Q: What does HSE06 give for a pair made of H at an interstitial site and a P monovacancy in gallium monophosphide (charge +1, spin 1/2, about Cs symmetry, nucleus: Ga with 1 H at 1.60 Å and 3 P at 2.35 to 2.36 Å, 3.91 Å from the atom with the most spin) (remark: this charge is never the stable one; the isotropic part lacks core polarization)?
A: The gallium-69 contact hyperfine constant is 422 MHz and the axial hyperfine coupling constant b of ⁶⁹Ga (with A∥ = a + 2b) is 17.3 MHz.

Q: What does HSE06 on r²SCAN geometries give for an O atom (bonded to 4 In; to 3 In without the defect; 2.75 Å from the defect) at an O vacancy holding two H (charge 0; as two H on metals; the missing O was bonded to 4 In; nearest metals In at 2.0 Å, In at 2.2 Å, In at 2.3 Å, In at 2.4 Å and In at 3.3 Å) in amorphous In2O3 (remark: such values missed their lab check; a learned potential made the glass)?
A: The ¹⁷O quadrupole coupling C_Q (eQV_zz/h) is 3.55 MHz.